DFT results

compound, symmetry, system, theory, remark, result
NbTaBaS6, "P3, No. 143", -, r²SCAN, -, NLO coefficient d_powder 30.7 pm/V; maximum SHG coefficient d for parallel pump and harmonic polarizations 44.1 pm/V; Miller's rule coefficient Δ 0.077 pm/V
SnHfSr2O6, "P21/c, No. 14", conduction electrons, r2SCAN+SOC, -, S at carrier concentration 1e+18 cm⁻³ and T = 300 K -380 μV/K; S at carrier concentration 1e+19 cm⁻³ and T = 300 K -193 μV/K; S at carrier concentration 1e+20 cm⁻³ and T = 300 K -88 μV/K; S at carrier concentration 1e+21 cm⁻³ and T = 300 K -40 μV/K
GaHg2CuS4, "I-4, No. 82", -, HSE06+SOC, -, intrinsic electrical conductivity in the a direction divided by the relaxation time at 600 K 0.00045 ×10¹⁸ per Ω m s; intrinsic electrical conductivity in the a direction divided by the relaxation time at 900 K 0.020 ×10¹⁸ per Ω m s; relaxation-time-normalized electrical conductivity of the undoped crystal parallel to the c axis at 600 K 0.00042 ×10¹⁸ per Ω m s; relaxation-time-normalized electrical conductivity of the undoped crystal parallel to the c axis at 900 K 0.018 ×10¹⁸ per Ω m s
Mn2P3O11, "P-1, No. 2", -, r2SCAN+U and HSE06, -, high-frequency dielectric constant 3.65; ionic permittivity 4.36; refraction index 1.91; birefringence magnitude 0.204; normal-incidence reflectivity from ε∞ 0.098; high-frequency polarizability α∞ 21.4 Å³ per formula unit
Na2YbGeO4, I-42m, -, r²SCAN, -, mean on-site force constant Φii of Na 66 N/m; mean on-site force constant Φii of Yb 191 N/m; mean on-site force constant Φii of Ge 520 N/m; mean on-site force constant Φii of O 195 N/m
ScFe6Ge4, R-3m, -, r²SCAN, -, rms atomic displacement of scandium per Cartesian direction at 0 K 0.045 Å; rms atomic displacement of iron per Cartesian direction at 0 K 0.042 Å; rms atomic displacement of germanium per Cartesian direction at 0 K 0.039 Å
CrP3O9, "P21/c, No. 14", -, r2SCAN+U, -, Cr phonon band center 326 cm⁻¹; P phonon band center 646 cm⁻¹; O phonon band center 546 cm⁻¹
Fe4DyBaO7, "P1, No. 1", -, r2SCAN+U and HSE06, signs depend on the cell's orientation, piezoelectric matrix element d21 (strain-charge form) 3.2 pC/N; piezoelectric matrix element d22 (strain-charge form) -5.6 pC/N; piezoelectric matrix element d23 (strain-charge form) 6.1 pC/N; piezoelectric matrix element d24 (strain-charge form) -25.5 pC/N; piezoelectric matrix element d25 (strain-charge form) -18.6 pC/N; piezoelectric matrix element d26 (strain-charge form) -4.2 pC/N
cubic ZrBaO3, -, conduction electrons, HSE06+SOC, -, maximum power factor divided by relaxation time at 300 K 12 ×10¹⁰ W/(m K² s); maximum power factor divided by relaxation time at 600 K 39 ×10¹⁰ W/(m K² s); maximum power factor divided by relaxation time at 900 K 75 ×10¹⁰ W/(m K² s)
ZrS2, "R-3m, No. 166", hole carriers, r2SCAN+SOC, "The undoped crystal's own electrons and holes change the coefficient by 10 μV/K or more up to 10¹⁸ per cm³ at 900 K, and the second set's often at heavier doping and lower temperature too. Those values hang on the gap, and on giving electrons and holes the same relaxation time. r2SCAN usually makes a gap too narrow. HSE06 gives these bands a gap of 1.58 eV", S at carrier concentration 1e+18 cm⁻³ and T = 900 K 545 μV/K; S at carrier concentration 1e+19 cm⁻³ and T = 900 K 524 μV/K; S at carrier concentration 1e+20 cm⁻³ and T = 900 K 329 μV/K; S at carrier concentration 1e+21 cm⁻³ and T = 900 K 148 μV/K
alpha-Li4ZnP2O8, -, -, r²SCAN, -, spontaneous polarization 0.0 μC/cm2
In2GeS, I-42d, -, r2SCAN+rVV10 and r2SCAN, -, Fröhlich polaron constant α of conduction electrons 0.100; polaron binding energy E_pol (electron) 3.2 meV; electron-polaron mass m_pol 0.040 m_e; average longitudinal optical (LO) phonon energy 32 meV
VCaF4, "I41md, No. 109", -, r2SCAN+U, -, high-frequency edge of the phonon DOS 531 cm⁻¹; highest long-wavelength LO phonon frequency ωLO 531 cm⁻¹; arithmetic mean of the phonon frequencies 265 cm⁻¹; equivalent Debye temperature for the first phonon frequency moment 508 K; max. phononic bandgap width 0 cm⁻¹; E_ZPE 49.2 meV per atom
CaBiO3, R3, -, r²SCAN, -, maximum longitudinal piezoelectric modulus e 1.26 C/m²; maximum d33 over all directions 10.5 pC/N; largest piezoelectric shear constant d 19.1 pC/N; magnitude of the hydrostatic piezoelectric coefficient dh 9.4 pC/N; longitudinal piezoelectric g constant maximised over direction 60.5 mV m/N; maximum piezoelectric coupling k² for the thickness mode 5.6 %
GaCa2GeN, "P21/m, No. 11", temperature: 600 K, r²SCAN, -, cubic anharmonic force as a percentage of the harmonic force at classical thermal displacements 26; percent of heat-carrying phonon scattering due to four-phonon processes 10; percentage contribution of tunneling to thermal conductivity 13
half-Heusler BiNiY, -, hole carriers, HSE06+SOC, -, maximum power factor divided by relaxation time at 300 K 4.6 ×10¹⁰ W/(m K² s); maximum power factor divided by relaxation time at 600 K 12 ×10¹⁰ W/(m K² s); maximum power factor divided by relaxation time at 900 K 20 ×10¹⁰ W/(m K² s)